RuIn3 (P42/mnm), +1.2% biaxial strain in the (110) plane
functional: DFT-r2SCAN
computed band gap: 0.4 eV

TiZnNi6 (Cmmm), on the lattice of ZrTiNi6
functional: DFT-r2SCAN
computed band gap: 0.0 eV

LaN (P63/mmc)
functional: optB88-vdW
computed band gap: 0.0 eV

Ga3Al4P6Bi (R3m)
functional: HSEsol+SOC
computed band gap: 0.0 eV

ReO3-type ScF3
functional: evGW0@r2SCAN
computed band gap: 12.4 eV

Ti2Cu3Ag (P-6m2)
functional: DFT-HSE06
computed band gap: 0.0 eV

tetrarooseveltite (BiAsO4), -1% (110) biaxial strain
functional: vdW-DF3-opt2
computed band gap: 3.0 eV

Al2GeTe (I-42d), +1.5% shear strain between [100] and [001]
functional: optPBE-vdW
computed band gap: 1.2 eV